First-principles data

r²SCAN+rVV10 gives a t-Hf0.5Zr0.5O2 (112) slab in vacuum (P42/nmc, 8 cation layers) (indices based on a 3.6 × 3.6 × 5.2 Å unit cell, alternating Hf/Zr layers, 1 NH substituted for O per 37 Å² on each side) (remark: not checked against measurements; it may have no barrier to the lower form; only metastable) a surface stress along the cell's 5.06 Å edge (positive if tensile) of -2.69 N/m, a surface stress perpendicular to the cell's 5.06 Å edge (positive if tensile) of 8.58 N/m and a magnitude of the shear surface stress along the cell's 5.06 Å edge of 0.26 N/m.